{"compound": "(10-10) rhombohedral ScPd4Ga2Al surface", "space_group": "R-3m, rhombohedral", "system": "5.1 Å film", "method": "rev-vdW-DF2", "E_vac − EF [eV]": 4.36}
{"compound": "(100) orthorhombic SrZnGa surface", "space_group": "Imm2, orthorhombic", "system": "4.6 Å film", "method": "r2SCAN", "E_vac − EF [eV]": 2.87}
{"compound": "Nb6FeAs2", "space_group": "P-62m", "system": "(10-10) surface, 18.3 Å film", "method": "r2SCAN", "E_vac − EF [eV]": 4.10}
{"compound": "(010) orthorhombic In6AsSb5 surface", "space_group": "Amm2, orthorhombic", "system": "8.9 Å film", "method": "PBEsol", "E_vac − EF [eV]": 4.41}
{"compound": "WCo", "space_group": "R-3m", "system": "(10-10) surface, 5.4 Å film", "method": "HSE06", "E_vac − EF [eV]": 4.53}
{"compound": "(110) tetragonal Hf2AgCu surface", "space_group": "P4mm, tetragonal", "system": "7.0 Å film", "method": "r2SCAN", "E_vac − EF [eV]": 4.22}
{"compound": "(100) tetragonal Ti2VGe2 surface", "space_group": "P4/mbm, tetragonal", "system": "13.1 Å film", "method": "PBEsol", "E_vac − EF [eV]": 4.08}
{"compound": "Ca4IrCu", "space_group": "C2/c", "system": "(001) surface, 8.0 Å film", "method": "vdW-DF3-opt1", "E_vac − EF [eV]": 2.81}
{"compound": "(10-10) rhombohedral TaW6 surface", "space_group": "R-3, rhombohedral", "system": "10.3 Å film", "method": "BEEF-vdW", "E_vac − EF [eV]": 4.74}
{"compound": "(110) tetragonal Ir4Co5 surface", "space_group": "I4/mmm, tetragonal", "system": "11.0 Å film", "method": "HISS", "remark": "doubtful: the run may have ended in a false, metastable or unconverged electronic or spin state", "E_vac − EF [eV]": 4.48}
{"compound": "(100) tetragonal LaRuCoB2 surface", "space_group": "I-4m2, tetragonal", "system": "11.3 Å film", "method": "BLYP", "E_vac − EF [eV]": 3.76}
{"compound": "(101) tetragonal Hf2TiRh3 surface", "space_group": "P4/mmm, tetragonal", "system": "8.8 Å film", "method": "r2SCAN", "E_vac − EF [eV]": 3.97}
{"compound": "(10-10) trigonal Y2ZrRh3 surface", "space_group": "P-3m1, trigonal", "system": "16.3 Å film", "method": "MS-B86bl", "E_vac − EF [eV]": 2.75}
{"compound": "(110) tetragonal TaCuZn2 surface", "space_group": "P4/mmm, tetragonal", "system": "3.9 Å film", "method": "r2SCAN", "E_vac − EF [eV]": 4.24}
{"compound": "(101) tetragonal Nb4VGa3 surface", "space_group": "I4/mcm, tetragonal", "system": "11.1 Å film", "method": "r2SCAN", "E_vac − EF [eV]": 3.98}
{"compound": "Mg8Ag6Sn", "system": "film with its surfaces parallel to the (10-11) planes, about 13 Å thick (on the ordered crystal's own axes), with Li for the outermost Ag", "method": "HSE06", "E_vac − EF [eV]": 3.55}
{"compound": "(110) tetragonal Pt3AuZn4 surface", "space_group": "P4/mmm, tetragonal", "system": "10.1 Å film", "method": "r2SCAN", "E_vac − EF [eV]": 4.76}
{"compound": "Zr5NO2", "system": "film with its surfaces parallel to the (110) planes, about 10 Å thick (on the ordered crystal's own axes), with Se for the outermost O", "method": "HSE06", "E_vac − EF [eV]": 3.37}
{"compound": "(100) tetragonal Si7C surface", "space_group": "I-42m, tetragonal", "system": "7.8 Å film", "method": "r2SCAN", "E_vac − EF [eV]": 4.85}
{"compound": "Y2CuGa", "space_group": "P4/mmm", "system": "(110) surface, 4.9 Å film", "method": "mBEEF", "E_vac − EF [eV]": 3.31}
{"compound": "(001) orthorhombic Hf6MnZn5 surface", "space_group": "Immm, orthorhombic", "system": "20.5 Å film", "method": "PBEsol", "E_vac − EF [eV]": 4.40}
{"compound": "(110) monoclinic AgInSn3 surface", "space_group": "C2/m, monoclinic", "system": "12.7 Å film", "method": "HSE06", "E_vac − EF [eV]": 4.16}
{"compound": "(11-20) rhombohedral Ti2NAs surface", "space_group": "R3m, rhombohedral", "system": "6.3 Å film", "method": "r2SCAN", "E_vac − EF [eV]": 4.17}
{"compound": "(001) tetragonal dicobalt germanide surface", "space_group": "P4/nmm, tetragonal", "system": "5.8 Å film", "method": "r2SCAN", "E_vac − EF [eV]": 4.61}
{"compound": "HfTi4C2N3", "space_group": "C2/m", "system": "(001) surface, 9.7 Å film", "method": "r2SCAN", "E_vac − EF [eV]": 3.71}
{"compound": "(10-10) trigonal Ca2Au6Sb surface", "space_group": "P-3m1, trigonal", "system": "11.0 Å film", "method": "HSE06", "E_vac − EF [eV]": 3.76}
{"compound": "Y2Zn6Ge3", "space_group": "P-62m", "system": "(10-10) surface, 6.5 Å film", "method": "vdW-DF-cx", "E_vac − EF [eV]": 3.45}
{"compound": "MgLa2Y", "space_group": "I-4m2", "system": "(100) surface, 4.9 Å film", "method": "r2SCAN", "E_vac − EF [eV]": 2.69}
{"compound": "(110) tetragonal RuIrCuAl surface", "space_group": "P4mm, tetragonal", "system": "10.1 Å film", "method": "PBEsol", "E_vac − EF [eV]": 4.93}
{"compound": "(001) orthorhombic SrBiAs surface", "space_group": "Cmcm, orthorhombic", "system": "4.3 Å film", "method": "r²SCAN+D3(BJ)+SOC", "E_vac − EF [eV]": 3.96}
{"compound": "(110) tetragonal Ta2WMo3N4 surface", "space_group": "P4mm, tetragonal", "system": "6.4 Å film", "method": "r²SCAN+SOC", "E_vac − EF [eV]": 3.61}
{"compound": "Mg5LaY2", "space_group": "I4/mmm", "system": "(100) surface, 13.2 Å film", "method": "HISS", "E_vac − EF [eV]": 3.49}